DFT results

r2SCAN+rVV10 predicts that LiTl2AsI6 (R3, No. 146) has a volume per atom of 36 Å3/atom.